DFT results

compound, space group, case, method, remark, result
Al3Os2ReGe2, "P4/mmm, No. 123", -, r2SCAN meta-GGA, -, rigidity modulus 149 GPa; Young's modulus (Y) 364 GPa
Ca8FeGe, P4/nmm, "wavelength: 555, thickness: 10", "r2SCAN, for the best-conducting or the mean polarisation", above a zero of ε1 at 0.14 eV that is too damped to count, ħω_p of the lowest plasmon (most conductive polarisation or polarisation average) 3.98 eV
Ga11Cd3Ag3Te20, "R3, No. 146", -, r2SCAN+rVV10, -, rigidity modulus 16 GPa; Young's modulus (Y) 40 GPa
Cu3TlO2, "F-43m, No. 216", -, r2SCAN+U, -, rigidity modulus 4 GPa; Young's modulus (Y) 11 GPa